| compound | symmetry | theory | result |
|---|---|---|---|
| C1 Ca2 Mo2 Si2 | C2/m | DFT (r2SCAN) | ΔE_f -0.34 eV atom⁻¹ |
| MgZr4Rh5 | P4/mmm | DFT (r2SCAN) | small-sphere absorption in water over the 400–700 nm range 16 μm²/μm³; small-sphere absorption in water over the 700–1350 nm range 6.5 μm²/μm³ |